Crystal & System & Theory & Remark & Change in transition-state energy from the clean surface, with both energies relative to the gas [eV] \\
\hline
reaction Ni(acac)2* + H* → Ni(acac)* + Hacac* on Al/Ni-terminated NiAl(110) precovered with 11.0 H per nm² & 1.64 nm² cell, Hacac: acetylacetone (enol), acac: acetylacetonate & optB88-vdW//rev-vdW-DF2 & the same calculation in rev-vdW-DF2 missed its lab check on clean surfaces' barriers; a lower path, on which other bonds change too, may exist; only an estimate, as no saddle converged; the clean surface's cell may differ in width; the clean surface's value is doubtful; it binds differently on the clean surface & 0.44 \\
dissociation of SiH3CH3* into SiH2CH3* and H* on the Si-terminated C54 TiSi2(111) surface precovered with 10.3 Cl atoms/nm² & slab area 1.36 × 10⁻¹⁴ cm² per cell & rev-vdW-DF2 & this method missed its lab check on clean surfaces' barriers; the layer has a lower arrangement that the search missed; the barrier may be too high, as the path starts above the reactants' lowest state; the surface itself rearranges; counts from the reactant's rearranged layer; the top may be too high, as its layer is in a higher form than the reactant's; may include a further rebuilding of the surface; it binds differently on the clean surface; the clean surface's value is doubtful & 1.65 \\